DFT results

Formula, Symmetry, Functional, Result
Nb3CuN, #63, DFT (r2SCAN), interband imaginary permittivity ε″ at 3 eV 16; interband imaginary permittivity ε″ at 5 eV 11
MgNiRh4In2, P4/mmm, DFT (r2SCAN), interband imaginary permittivity ε″ at 0.5 eV 31; interband imaginary permittivity ε″ at 0.75 eV 38; interband imaginary permittivity ε″ at 1 eV 44; interband imaginary permittivity ε″ at 1.25 eV 38; interband imaginary permittivity ε″ at 1.5 eV 29; interband imaginary permittivity ε″ at 2 eV 23
Sr2PdSi3, #191, DFT (r2SCAN), interband imaginary permittivity ε″ at 0.5 eV 32; interband imaginary permittivity ε″ at 0.75 eV 18; interband imaginary permittivity ε″ at 1 eV 17; interband imaginary permittivity ε″ at 1.25 eV 11; interband imaginary permittivity ε″ at 1.5 eV 11; interband imaginary permittivity ε″ at 2 eV 9.0
Y2IrPd3Ga4, #115, DFT (r2SCAN), interband imaginary permittivity ε″ at 0.5 eV 90; interband imaginary permittivity ε″ at 0.75 eV 44; interband imaginary permittivity ε″ at 1 eV 30; interband imaginary permittivity ε″ at 1.25 eV 22; interband imaginary permittivity ε″ at 1.5 eV 18; interband imaginary permittivity ε″ at 2 eV 13